{"compound": "otherwise hydrogen-covered silicon (110) surface", "system": "reaction CH3* + H* → CH4(g) (recombinative desorption) at two bonded surface atoms (Si-CH3 and Si-H), 1.25 nm² slab cell", "method": "transition-state theory on RPBE//r2SCAN+rVV10", "remark": "r2SCAN+rVV10 missed its lab check on barriers", "log10 of the rate constant of crossing the barrier in s⁻¹ (from the start of the path, 400 °C)": -7.6, "log10 of the rate constant of crossing the barrier in s⁻¹ (from the start of the path, 600 °C)": -2.8, "log10 of the rate constant of crossing the barrier in s⁻¹ (from the start of the path, 800 °C)": 0.2, "log10 of the rate constant of crossing the barrier in s⁻¹ (from the start of the path, 1000 °C)": 2.3}
{"compound": "hydroxylated (101) face of α-cristobalite (SiO2) bearing 4.9 Q³ silanols per nm²", "system": "etch step (*CH2)(*O)2SiF + HF(g) + H2O(g) → (*CH2)(*O)SiF2 + *OH + H2O(g) (HF breaking the Si-O back bond, with H2O as the proton's relay; CH2 in place of one of the site's O neighbours), periodic slab with a lateral area of 1.63 nm²", "method": "transition-state theory on HSE06-D3(BJ)//r2SCAN+rVV10 with a ωB97M-V cluster correction", "remark": "r2SCAN+rVV10 missed its lab check on barriers; the products lie above the transition state", "log10 of the rate constant of crossing the barrier in s⁻¹ (from the adsorbed state, 25 °C)": -13.8, "log10 of the rate constant of crossing the barrier in s⁻¹ (from the adsorbed state, 250 °C)": -3.2, "log10 of the rate constant of crossing the barrier in s⁻¹ (from the adsorbed state, 600 °C)": 2.3}
{"compound": "(2×1) phase of H-capped Si(001)", "system": "reaction GeCl2(g) + H* → GeHCl2* (insertion in a surface bond) at a surface Ge atom next to Si, periodic cell with a 2.36 nm² cross section", "method": "transition-state theory on r2SCAN+rVV10", "remark": "not checked against measurements", "log10 of the rate constant of crossing the barrier in s⁻¹ (from the adsorbed state, 800 °C)": 6.9, "log10 of the rate constant of crossing the barrier in s⁻¹ (from the adsorbed state, 1000 °C)": 7.8}